First-principles data

amorphous SiO₂ surface bearing 4.1 OH groups per nm², reaction O-H* + Hf(MeCp)2Me(OMe) → O-Hf(MeCp)2Me* + MeOH (Hf(MeCp)2Me(OMe) = methoxo(methyl)bis(methylcyclopentadienyl)hafnium) at a full inhibitor layer of butylphosphonic acid (bound by BuPO3H2 + OH* → PC4H10O3* + H2O; 3.4 per nm²), A = 1.45 nm² per cell by ωB97M-V//r²SCAN+rVV10 (remark: not checked against measurements; a higher saddle may lie on the way; a spectator ligand has slipped on or left its metal; an unconfirmed saddle; one patch of a glass that a learned potential made; the slab has a lower form) -> ETS − E(separated reactants) 2.05 eV, activation energy from the adsorbed state 3.21 eV, inhibitor-induced shift in transition-state energy (inhibited minus uninhibited surface, each at its best site) 2.97 eV